monoclinic HfO2 in P21/c, hafnium-site magnesium complexed with hydrogen at an interstitial site (Mg_Hf–H_i), spin state with total moment 1 μB for defect charge -2 and 0 μB for defect charge -3, metastable form of the defect at charge -2
functional: HSE06
remark: one charge is never the lowest (negative U); the pair isn't bound at some charges
mass-weighted displacement ΔQ between the charge states (-2/-3): 4.84 amu^½ Å
largest displacement of an atom between the charge states (-2/-3): 0.95 Å

InGaZnO4 in P2/m, zinc-site magnesium complexed with a zinc vacancy (Mg_Zn–V_Zn), ordered cations, spin moment of 1 μB in the -1 charge state and 0 μB in the -2 charge state
functional: HISS
remark: one charge is never the lowest (negative U)
mass-weighted displacement ΔQ between the charge states (-1/-2): 4.05 amu^½ Å
largest displacement of an atom between the charge states (-1/-2): 0.28 Å

N_O near the a-Al2O3/a-InGa3Zn2O8 interface, interface 1, depth 1.1 Å into a-InGa3Zn2O8, CN(Ga) = 2, CN(In) = 1
functional: HSE06
remark: one site in one model; a metastable level; the glass itself may hold the carrier; includes a wider rearrangement of the stack; not converged with the cell's size; this method missed its lab check; includes rebonding
mass-weighted displacement ΔQ between the charge states (+1/0): 27.3 amu^½ Å

rocksalt MgO, magnesium-site gold (Au_Mg), net magnetization 1 μB (q = 0), 0 μB (q = -1)
functional: HISS
mass-weighted displacement ΔQ between the charge states (0/-1): 1.74 amu^½ Å
largest displacement of an atom between the charge states (0/-1): 0.15 Å

interstitial C near the interface of Al2O3 on 4H-SiC(0001), 0.6 Å into the amorphous Al2O3 from interface 2, the C face, (000-1), of 4H-SiC against Al2O3, bonded to 1 C + 1 O at charge +2, bonded to 1 Al + 1 C + 1 O at charge -4
functional: HSE06
remark: one site in one model; one charge is only metastable; includes a wider rearrangement of the stack; this method missed its lab check; includes rebonding
mass-weighted displacement ΔQ between the charge states (+2/0): 21.4 amu^½ Å

rutile (TiO2), oxygen vacancy (V_O), net magnetization 1 μB (q = +1), 2 μB (q = 0)
functional: HISS
remark: depends on the cell's size
mass-weighted displacement ΔQ between the charge states (+1/0): 1.40 amu^½ Å
largest displacement of an atom between the charge states (+1/0): 0.12 Å

diamond cubic Si in Fd-3m, substitutional bismuth complexed with nickel at an interstitial site (Bi_Si–Ni_i), net magnetization 0 μB (q = +1), 1 μB (q = 0)
functional: HSE06
remark: the pair isn't bound at some charges
mass-weighted displacement ΔQ between the charge states (+1/0): 0.51 amu^½ Å
largest displacement of an atom between the charge states (+1/0): 0.05 Å

α-Al2O3 in R-3c, aluminum-site rhenium (Re_Al), net magnetization 1 μB (q = -3), 0 μB (q = -4)
functional: HSE06
remark: one charge is never the lowest (negative U); an unsure charge correction
mass-weighted displacement ΔQ between the charge states (-3/-4): 5.14 amu^½ Å
largest displacement of an atom between the charge states (-3/-4): 0.57 Å

4H-SiC in P63mc, silicon-site arsenic complexed with hydrogen at an interstitial site (As_Si–H_i), at the k site of the Si sublattice, magnetization 1 μB (charge state +1) and 0 μB (charge state 0), metastable geometry in charge state +1
functional: r²SCAN
remark: one charge is never the lowest (negative U)
mass-weighted displacement ΔQ between the charge states (+1/0): 0.96 amu^½ Å
largest displacement of an atom between the charge states (+1/0): 0.16 Å

wurtzite GaN in P63mc, gallium-site beryllium complexed with gallium-site zinc (Be_Ga–Zn_Ga), net magnetization 0 μB (q = 0), 1 μB (q = -1)
functional: HSE06
remark: one charge is never the lowest (negative U)
mass-weighted displacement ΔQ between the charge states (0/-1): 5.26 amu^½ Å
largest displacement of an atom between the charge states (0/-1): 0.71 Å

oxygen at an interstitial site near the junction of monoclinic-phase HfO2(001) and amorphous SiO2, monoclinic HfO2 region, 0.1 Å from interface 1, coordination changing from 1 O at q = +2 to 2 Si at q = -2
functional: HSE06
remark: one site in one model; a metastable level; includes a wider rearrangement of the stack; the defect moves or rebonds away from this site; not converged with the cell's size; its depth differs with its charge; this method missed its lab check; includes rebonding
mass-weighted displacement ΔQ between the charge states (+2/+1): 22.2 amu^½ Å

zincblende InP in F-43m, phosphorus self-interstitial (P_i), net magnetization 0 μB (q = +3), 1 μB (q = +2)
functional: HISS
remark: one charge is never the lowest (negative U)
mass-weighted displacement ΔQ between the charge states (+3/+2): 5.60 amu^½ Å
largest displacement of an atom between the charge states (+3/+2): 0.62 Å

rutile SnO2 in P42/mnm, tin-site silver (Ag_Sn), net magnetization 1 μB (q = 0), 2 μB (q = -1)
functional: HISS
mass-weighted displacement ΔQ between the charge states (0/-1): 1.58 amu^½ Å
largest displacement of an atom between the charge states (0/-1): 0.12 Å

ordered Hf0.5Zr0.5O2 in Pc, hafnium-site tungsten complexed with hydrogen at an interstitial site (W_Hf–H_i), spin state with total moment 2 μB for defect charge -1 and 1 μB for defect charge -2, metastable form of the defect at charge -2
functional: HISS
mass-weighted displacement ΔQ between the charge states (-1/-2): 4.94 amu^½ Å
largest displacement of an atom between the charge states (-1/-2): 0.25 Å

N_O near the a-HfO2/a-InGaZn4O7 interface, site with 1 Ga, 1 In and 2 Zn neighbors in amorphous InGaZn4O7, 6.5 Å away from interface 2
functional: HSE06
remark: one site in one model; one charge is only metastable; the glass itself may hold the carrier; includes a wider rearrangement of the stack; not converged with the cell's size; an unsure charge correction; this method missed its lab check; includes rebonding
mass-weighted displacement ΔQ between the charge states (+5/+4): 11.3 amu^½ Å

alpha-quartz SiO2, oxygen-site carbon complexed with lithium at an interstitial site (C_O–Li_i), net magnetization 0 μB (q = +3), 1 μB (q = +2)
functional: HISS
remark: the same atoms are lower as another defect; one charge is never the lowest (negative U); the pair isn't bound at some charges; an unsure charge correction
mass-weighted displacement ΔQ between the charge states (+3/+2): 1.61 amu^½ Å
largest displacement of an atom between the charge states (+3/+2): 0.13 Å

As on Si's site near the interface of SiO2 on Si(001) (model 3), 4-coordinated site (all O) in amorphous SiO2, 1.6 Å away from interface 2
functional: HSE06
remark: one site in one model; this method missed its lab check; includes rebonding
mass-weighted displacement ΔQ between the charge states (0/-1): 14.8 amu^½ Å

zinc-blende SiGe in F-43m, vacancy of Ge next to a vacancy of Ge, an ordered alloy, net spin 1 μB at charge -1 and 0 μB at charge -2
functional: HISS
remark: the same atoms are lower as another defect
mass-weighted displacement ΔQ between the charge states (-1/-2): 3.34 amu^½ Å
largest displacement of an atom between the charge states (-1/-2): 0.35 Å

wurtzite AlN in P63mc, P on N's site, net spin 1 μB at charge +1 and 0 μB at charge 0
functional: HSE06
mass-weighted displacement ΔQ between the charge states (+1/0): 1.46 amu^½ Å
largest displacement of an atom between the charge states (+1/0): 0.21 Å

monoclinic ZrO2 in P21/c, zirconium-site bismuth (Bi_Zr), net magnetization 1 μB (q = 0), 0 μB (q = -1)
functional: DD-r2SCAN
remark: one charge is never the lowest (negative U)
mass-weighted displacement ΔQ between the charge states (0/-1): 1.40 amu^½ Å
largest displacement of an atom between the charge states (0/-1): 0.13 Å

beta-Ga2O3, oxygen-site selenium (Se_O), O site surrounded by 3 Ga atoms averaging 1.91 Å away, m_tot(q = +4) = 0 μB, m_tot(q = +3) = 1 μB, q = +4 not in its ground-state configuration
functional: HSE06
remark: it has rearranged away from the named sites; one charge is never the lowest (negative U); an unsure charge correction
mass-weighted displacement ΔQ between the charge states (+4/+3): 5.04 amu^½ Å
largest displacement of an atom between the charge states (+4/+3): 0.45 Å

ZrSiO4 in I41/amd, vacancy of O, net spin 0 μB at charge 0 and 1 μB at charge -1
functional: HSE06
mass-weighted displacement ΔQ between the charge states (0/-1): 1.70 amu^½ Å
largest displacement of an atom between the charge states (0/-1): 0.13 Å

interstitial H near the HfO2/GaAs(110) interface, 1.7 Å into the amorphous HfO2 from interface 2, the lower (110) face of GaAs against HfO2, bonded to 1 O at charge +1, bonded to 1 Ga + 1 Hf at charge -1
functional: HSE06
remark: one site in one model; its depth differs with its charge; this method missed its lab check; includes rebonding
mass-weighted displacement ΔQ between the charge states (+1/-1): 8.6 amu^½ Å

diamond (C), substitutional zinc (Zn_C), net magnetization 2 μB (q = 0), 1 μB (q = -1)
functional: HSE06
remark: the spin is unsure
mass-weighted displacement ΔQ between the charge states (0/-1): 0.57 amu^½ Å
largest displacement of an atom between the charge states (0/-1): 0.05 Å

rhombohedral LaAlO3 in R-3c, vacancy of Al, net spin 2 μB at charge +1 and 1 μB at charge 0, in a metastable form at charge 0
functional: DD-r2SCAN
remark: the same atoms are lower as another defect
mass-weighted displacement ΔQ between the charge states (+1/0): 3.83 amu^½ Å
largest displacement of an atom between the charge states (+1/0): 0.31 Å

β-Si3N4 in P63/m, C on N's site next to a vacancy of N, on the N site with 3 Si neighbours at a mean 1.73 Å and the N site with 3 Si neighbours at a mean 1.74 Å, net spin 0 μB at charge 0 and 1 μB at charge -1
functional: HSE06
mass-weighted displacement ΔQ between the charge states (0/-1): 4.23 amu^½ Å
largest displacement of an atom between the charge states (0/-1): 0.61 Å

c-In2O3, oxygen-site arsenic (As_O), spin state with total moment 0 μB for defect charge +5 and 1 μB for defect charge +4, metastable form of the defect at charge +5
functional: DD-r2SCAN
remark: it has rearranged away from the named sites; one charge is never the lowest (negative U); an unsure charge correction
mass-weighted displacement ΔQ between the charge states (+5/+4): 8.62 amu^½ Å
largest displacement of an atom between the charge states (+5/+4): 1.17 Å

cubic GaP, gallium self-interstitial (Ga_i), net magnetization 0 μB (q = +3), 1 μB (q = +2)
functional: HISS
mass-weighted displacement ΔQ between the charge states (+3/+2): 1.10 amu^½ Å
largest displacement of an atom between the charge states (+3/+2): 0.05 Å

sphalerite-type CdTe, cadmium-site osmium (Os_Cd), net magnetization 2 μB (q = 0), 3 μB (q = -1)
functional: DD-r2SCAN
remark: the spin is unsure
mass-weighted displacement ΔQ between the charge states (0/-1): 4.46 amu^½ Å
largest displacement of an atom between the charge states (0/-1): 0.15 Å

CaF2 in Fm-3m, Y on Ca's site, net spin 1 μB at charge 0 and 0 μB at charge -1, in a metastable form at charge -1
functional: DD-r2SCAN
remark: one charge is never the lowest (negative U)
mass-weighted displacement ΔQ between the charge states (0/-1): 2.60 amu^½ Å
largest displacement of an atom between the charge states (0/-1): 0.13 Å

h-BN in P63/mmc, nitrogen-on-boron antisite defect (N_B), net magnetization 0 μB (q = +2), 1 μB (q = +1)
functional: HISS
mass-weighted displacement ΔQ between the charge states (+2/+1): 0.50 amu^½ Å
largest displacement of an atom between the charge states (+2/+1): 0.05 Å